Computed values

Q: What does r2SCAN+rVV10//rev-vdW-DF2 give for the reaction CH3N* → CH2N* + H* on Si-terminated C54-TiSi2(111) (remark: not checked against measurements)?
A: The reaction energy with each species adsorbed separately is 0.68 eV.

Task: estimate the optB88-vdW//rev-vdW-DF2 result for Ti(NH3)Br4* dissociation into TiBr4* and NH3* on the N/Ti-terminated TiN(100) surface (remark: this method puts whole depositions too far uphill).
Answer: reaction energy with each species adsorbed separately 0.05 eV

Task: estimate the rev-vdW-DF2 on r2SCAN+rVV10 geometries result for the reaction P=O + HF → P(F)-OH of one molecule with one P=O bond in borophosphosilicate glass with three B and two P to 14 Si (modelled as Si28B6P4O75) (at one 1.46 Å bond picked for a low transition state and for a low product, with the attacked P bonded to 4 O, and the double bond's O to 1 P) (remark: the same calculation in r2SCAN+rVV10 missed its lab check on reaction energies; the glass is a bond-switching model).
Answer: ΔE_r with respect to the isolated gas molecule and the empty glass host (exothermic if < 0) -0.40 eV

Task: estimate the r2SCAN on r2SCAN+rVV10 geometries result for the reaction Si-C + HF → Si-F + H-C of one molecule with one Si-C bond in Si28B24N54C8H10 model of amorphous SiBCN with 8 at.% hydrogen (lowest value found among bonds of this type) (remark: the same calculation in r2SCAN+rVV10 missed its lab check on reaction energies; the glass is a bond-switching model; this glass's gap and easiest reactions may be those of defects; the attacked bond doesn't fully break).
Answer: ΔE_r with respect to the isolated gas molecule and the empty glass host (exothermic if < 0) -3.40 eV